Computed values

Within DFT (r2SCAN), HfSe (P-6m2) is found to have a shortest Hf–Se distance of 2.72 Å.
SrAl4O7 (C2/c) was studied in DFT (r2SCAN), where its shortest Al–O distance equals 1.72 Å and its shortest Sr–O distance equals 2.53 Å.